DFT results

| formula | space group | method | shear modulus [GPa] | tensile modulus [GPa] |
|---|---|---|---|---|
| Ag1 Hf1 Pt2 | Pmmn | r2SCAN meta-GGA | 70 | 189 |